[r2SCAN+rVV10] otherwise clean Si(001)-(2×1) surface, reaction SiH2Cl* → SiH2* + Cl* (decomposition of an adsorbed fragment; the group's Cl moves to a surface Si atom that is three or more bonds from its site, and its Si atom bonds to a surface Si atom that is two bonds from its site) at the two atoms of one dimer (Si-SiH2Cl and Si-Cl), slab model with a 2.36 nm² lateral cell: transition-state interatomic distance of the Cl–Si bond made in the reaction = 2.30 Å, d(Si–Si) at the TS (bond formed) = 3.08 Å, R(Si-Cl) in the transition-state geometry, bond broken = 2.49 Å, ν_i(TS), lower bound = 175 cm^-1
[r2SCAN+rVV10] (101) surface of α-cristobalite SiO2 with 4.9 F/nm², ligand transfer F* + BCl3 → Cl* + BFCl2, which hands Cl to a top Si atom (originally bonded to 3 O and 1 F), periodic surface cell, 1.63 nm² in area: r(Cl-Si) at the TS, bond formed = 2.30 Å, r(B-F) at the TS, bond formed = 1.51 Å, interatomic B-Cl distance in the activated complex (bond cleaved by the reaction) = 1.98 Å, interatomic F-Si distance in the activated complex (bond cleaved by the reaction) = 1.89 Å, ω_imag at the TS, lower bound on its absolute value = 99 cm^-1